Simulation summary

- monoclinic Al₂GaSb₃ (#9): MACE-MPA-0 (machine-learned potential) E_form -0.2 eV per atom
- ZrSiC2 (P3m1): PBE (remark: doubtful: it includes the strain energy of another functional's geometry) E_form -0.1 eV per atom
- hexagonal Si₂GeSn (#187): PET-MAD-S 1.6 (machine-learned potential) E_form 0.1 eV per atom
- tetragonal V₂ZrHfO₈ (#89): PBE (remark: doubtful: it includes the strain energy of another functional's geometry) E_form -2.9 eV per atom
- orthorhombic IrCoGeSi (#31): r2SCAN (remark: doubtful: it includes the strain energy of another functional's geometry) E_form -0.4 eV per atom
- monoclinic SnSiO₄ (#3): PBE E_form -2.0 eV per atom
- tetragonal Nb₂ZrN₃ (#139): PBEsol E_form -1.5 eV per atom
- orthorhombic Cd₃PAs (#67): PET-MAD-S 1.6 (machine-learned potential) E_form 0.0 eV per atom
- monoclinic Al₂Ga₄InYN₈ (#8): PET-MAD-S 1.6 (machine-learned potential) E_form -0.9 eV per atom
- NaPb (Pm-3m): PBEsol E_form -0.1 eV per atom; vs measured: NaPb (I41/acd): formation enthalpy -0.239 eV/atom (298 K)
- GdVB4 (Pbam): PBE+U E_form -0.7 eV per atom
- Al4PAs3 (I-42m): LDA E_form -0.5 eV per atom
- tetragonal HfAl₂SrO₆ (#123): MS2 (remark: doubtful: it includes the strain energy of another functional's geometry) E_form -3.0 eV per atom
- monoclinic SnHfO₄ (#8): r2SCAN E_form -2.7 eV per atom
- trigonal Sn₇Ge₂Si₇ (#156): LDA (remark: doubtful: it includes the strain energy of another functional's geometry) E_form 0.2 eV per atom
- hexagonal AuIrMn₆ (#187): MACE-MPA-0 (machine-learned potential) E_form 0.0 eV per atom